{"formula": "rock-salt SnAs (110) surface", "sg": "Fm3̄m", "case": "16.2 Å film", "xc": "r2SCAN", "average nearest-neighbor distance [Å]": 2.767, "film thickness measured between the outermost atomic centers [Å]": 14.53, "shortest interatomic distance d_min [Å]": 2.730}